Calculated properties

When a substitutional I impurity at the Se site in tetragonal Y2MnSe4 [I41/amd, tetragonal] (1 out of 16) is calculated with AM05 (remark: doubtful: the moment doesn't fit the electron count, so bands are partly filled on this k-mesh), the net spin magnetisation per cell is 19.12 μ_B and the maximum local spin moment is 4.388 μ_B. When a substitutional Mg impurity at the In site (site 2 of 2) in rhombohedral NaScIn2Cl6 [R3, rhombohedral] (1 out of 8) is calculated with r²SCAN+rVV10, the net spin magnetisation per cell is 1 μ_B and the maximum local spin moment is 0.211 μ_B. We ran rVV10 on a substitutional Zr impurity at the Mo site in molybdenum trioxide-II [P21/m, monoclinic] (1 out of 8) and found that its net spin magnetisation per cell is 1.902 μ_B and its maximum local spin moment is 1.049 μ_B. We ran DFT (PBEsol) on a substitutional Al impurity at the Pb site in cubic TiPdPb [F-43m, cubic] (1 out of 8) (remark: doubtful) and found that its net spin magnetisation per cell is 0.358 μ_B and its maximum local spin moment is 0.048 μ_B. We ran DFT (PBEsol) on a substitutional Ga impurity at the Hg site in tetragonal Cu2HgI4 (copper(I) tetraiodomercurate(II)) [P-42m, tetragonal] (1 out of 4) (remark: doubtful) and found that its net spin magnetisation per cell is 0.481 μ_B and its maximum local spin moment is 0.107 μ_B. When Cu substituting for Pd in Fr2PdF4 [P4/mmm] (1 in 4) is calculated with DFT (PBEsol), the net spin magnetisation per cell is 1 μ_B and the maximum local spin moment is 0.672 μ_B. When a neutral missing Zn atom in trigonal ZnTiF6 (zinc hexafluorotitanate) [P-31c, trigonal] (48-atom simulation cell) is calculated with vdW-DF2, the net spin magnetisation per cell is 2.002 μ_B and the maximum local spin moment is 0.136 μ_B. We ran GAM on a substitutional P impurity at the Ni site in wolframite-type nickel molybdate (1 out of 4) (remark: not the ground state; doubtful) and found that its net spin magnetisation per cell is 5 μ_B and its maximum local spin moment is 1.442 μ_B. When a substitutional In impurity at the Pb site (site 1 of 3) in orthorhombic SrPb3Ti4O12 [Amm2, orthorhombic] (1 out of 6) is calculated with AM05, the net spin magnetisation per cell is 0.999 μ_B and the maximum local spin moment is 0.397 μ_B. We ran r²SCAN+D3(BJ) on a neutral missing W atom (8-fold site) in orthorhombic W6PCl17 [Imm2, orthorhombic] (24-atom simulation cell) and found that its net spin magnetisation per cell is 0.000 μ_B. When a substitutional Sn impurity at the As site (site 4 of 6) in trigonal InAl4BAs6 [P3m1, trigonal] (1 out of 24) is calculated with r2SCAN meta-GGA (remark: doubtful: the moment doesn't fit the electron count, so bands are partly filled on this k-mesh), the net spin magnetisation per cell is 0.614 μ_B and the maximum local spin moment is 0.115 μ_B. When Pt substituting for Ga in alpha-Ga2O3 [R-3c] (1 in 16) is calculated with r²SCAN+rVV10, the net spin magnetisation per cell is 1 μ_B and the maximum local spin moment is 0.611 μ_B. We ran BEEF-vdW on a substitutional As impurity at the Te site (site 1 of 4) in triclinic Cd10SSe5Te4 [P1, triclinic] (1 out of 8) (remark: doubtful: the moment doesn't fit the electron count, so bands are partly filled on this k-mesh) and found that its net spin magnetisation per cell is 0.557 μ_B and its maximum local spin moment is 0.113 μ_B. We ran r2SCAN meta-GGA on a neutral Al vacancy (site 5 of 6) in GaAl6N3P4 [R3m] (42-atom cell) (remark: doubtful) and found that its net spin magnetisation per cell is 0.349 μ_B and its maximum local spin moment is 0.056 μ_B. We ran TM on a neutral missing C atom in cubic Cs2LiCoC6N6 [Fm-3m, cubic] (32-atom simulation cell) and found that its net spin magnetisation per cell is 2.001 μ_B and its maximum local spin moment is 1.147 μ_B. We ran vdW-DF2 on a neutral missing Ga atom (site 5 of 5) in trigonal InGa5Sb6 [P3m1, trigonal] (36-atom simulation cell) (remark: doubtful: the moment doesn't fit the electron count, so bands are partly filled on this k-mesh) and found that its net spin magnetisation per cell is 0.711 μ_B and its maximum local spin moment is 0.060 μ_B. When a substitutional Na impurity at the Sn site in tetragonal Sr2SnO4 (strontium orthostannate) [P42/ncm, tetragonal] (1 out of 4) is calculated with MS0, the net spin magnetisation per cell is 3 μ_B and the maximum local spin moment is 0.651 μ_B. We ran r²SCAN+D3(BJ) on a substitutional Cl impurity at the O site in rhombohedral Ba2OsBiO6 [R-3, rhombohedral] (1 out of 18) (remark: not the ground state) and found that its net spin magnetisation per cell is 8 μ_B and its maximum local spin moment is 1.567 μ_B. We ran DFT-LDA on a neutral missing O atom (4-fold site) in trigonal Li2BaMnV2O8 [P-3, trigonal] (42-atom simulation cell) and found that its net spin magnetisation per cell is 15 μ_B and its maximum local spin moment is 4.287 μ_B. We ran r2SCAN meta-GGA on a neutral native Tl interstitial in hexagonal ThTl2F6 [P-62m, hexagonal] (27-atom simulation cell) (remark: doubtful: the k-mesh, or the interpolation on it, may be too coarse) and found that its net spin magnetisation per cell is 0.333 μ_B and its maximum local spin moment is 0.041 μ_B. When a substitutional Re impurity at the Ta site in orthorhombic Ta2O5 (tantalum pentoxide) [Cmmm, orthorhombic] (1 out of 8) is calculated with SCAN+rVV10 (remark: doubtful: the moment doesn't fit the electron count, so bands are partly filled on this k-mesh), the net spin magnetisation per cell is 1.333 μ_B and the maximum local spin moment is 1.032 μ_B. When Mo substituting for Al in ScAlO3 perovskite [Pnma] (1 in 8) is calculated with DFT (PBEsol), the net spin magnetisation per cell is 3 μ_B. We ran rev-vdW-DF2 on a neutral As vacancy (site 3 of 7) in InGa4Al2As7 [R3m] (42-atom cell) (remark: doubtful) and found that its net spin magnetisation per cell is 0.375 μ_B and its maximum local spin moment is 0.022 μ_B. When Se substituting for N (5-fold site) in Rb2N3I [P4/mbm] (1 in 12) is calculated with r²SCAN+D3(BJ)-ATM, the net spin magnetisation per cell is 1 μ_B and the maximum local spin moment is 0.228 μ_B.